Relaxed structures from a DFT study of the reaction Cu* + BBr3(g) → [1 B in Cu's place, with 2 Br adsorbed]* + CuBr(g) at a top Cu atom (originally bonded to 1 O) on bare Cu2O(111)

They can include metastable forms and reference structures, such as a clean host or a free molecule. Learned potentials proposed many of the starting structures, and made any amorphous part.

A slab (BBr2Cu63O32), relaxed in r2SCAN+rVV10 with the first 48 atoms held:
98
Lattice="11.9648 0 0 -5.9824 10.3618 0 0 0 27.5" pbc="T T F"
O 3.5 1.739 6
O 9.482 1.739 6
O 0.509 6.92 6
O 6.491 6.92 6
Cu -1.04 2.603 6.627
Cu 4.942 2.603 6.627
Cu -4.031 7.784 6.627
Cu 1.951 7.784 6.627
Cu 3.378 0.077 6.687
Cu 9.361 0.077 6.687
Cu 2.124 2.662 6.716
Cu 8.107 2.662 6.716
Cu 0.387 5.258 6.687
Cu 6.369 5.258 6.687
Cu -0.867 7.843 6.716
Cu 5.116 7.843 6.716
O 0.505 3.472 7.111
O 6.487 3.472 7.111
O -2.486 8.653 7.111
O 3.496 8.653 7.111
Cu -2.011 4.684 7.224
Cu 3.971 4.684 7.224
Cu -5.002 9.865 7.224
Cu 0.98 9.865 7.224
O -0.15 0.395 8.472
O 5.833 0.395 8.472
O -3.141 5.576 8.472
O 2.841 5.576 8.472
Cu 0.05 3.676 8.914
Cu 6.032 3.676 8.914
Cu -2.941 8.857 8.914
Cu 3.041 8.857 8.914
Cu 1.334 1.229 9.211
Cu 4.325 1.218 9.158
Cu 7.316 1.229 9.211
Cu 10.307 1.218 9.158
Cu -1.658 6.41 9.211
Cu 1.334 6.399 9.158
Cu 4.325 6.41 9.211
Cu 7.316 6.399 9.158
Cu 2.772 3.872 9.252
Cu 8.754 3.872 9.252
Cu -0.219 9.053 9.252
Cu 5.763 9.053 9.252
O 2.842 2.11 9.836
O 8.824 2.11 9.836
O -0.149 7.291 9.836
O 5.833 7.291 9.836
O -0.289 3.886 10.692
O 5.631 3.924 10.696
O 2.703 8.916 10.735
O -3.201 9.045 10.724
Cu 4.218 9.81 11.328
Cu -0.24 2.167 11.422
Cu 1.212 4.744 11.358
Cu -3.234 7.347 11.446
Cu -4.711 9.858 11.405
Cu -1.719 9.898 11.435
Cu 1.269 9.87 11.414
Cu 5.694 2.253 11.507
Cu -1.73 4.739 11.491
Cu 7.113 4.731 11.479
Cu 4.206 4.788 11.492
Cu 2.688 7.273 11.642
Cu 2.715 2.16 11.674
Cu 8.636 2.275 11.664
Cu -0.207 7.267 11.676
Cu 5.662 7.307 11.672
O 11.7 0.371 11.884
O 5.771 0.454 11.986
O 8.689 5.591 12.01
O 2.655 5.494 12.337
O 2.538 2.214 13.486
O 8.588 2.478 13.499
Cu -1.611 3.168 13.536
Cu -0.275 5.229 13.539
O -0.258 7.176 13.513
O 5.554 7.403 13.493
Cu 0.776 3.009 13.636
Cu 2.602 0.405 13.672
Cu 11.248 0.904 13.656
Cu 6.808 3.247 13.71
B 2.632 5.082 13.741
Cu 5.602 5.398 13.748
Cu -1.801 8.153 13.656
Cu 1.215 8.292 13.719
Cu 7.166 8.265 13.677
Cu 4.085 8.471 13.742
Cu 8.699 0.677 13.822
Cu 5.656 0.905 13.767
Cu 4.364 3.038 13.843
Cu 8.14 5.505 13.766
O -3.263 9.05 14.18
O 1.441 4.803 14.315
O 3.82 4.893 14.341
O 2.593 9.314 14.291
Br 5.433 1.758 15.8
Br 7.249 5.159 15.764
